Calculated properties

formula & case & theory & remark & Ta 4f7/2 binding energy shift relative to the substrate peak [eV] \\
\hline
TaN(100) (cubic, clean, distorted) & surface Ta atom (bonded to 5 N, and to C of the adsorbate; 0.5 Å below the adsorbate-free surface's top heavy atom; one of 2 alike) beside intact adsorbed Ru(EtCp)2, areal coverage of 0.65 per square nanometer & RPBE ΔSCF on r2SCAN+rVV10 geometries & its lab check passed, but had no case like this; the thin slab distorts; the surface is metastable, as it has a lower form; a lower magnetic state wasn't used; partly dissociated, with a bond stretched by over 18%; the slab is probably too thin, so it may be 0.4 eV off; a bond of the surface opens & -0.16 \\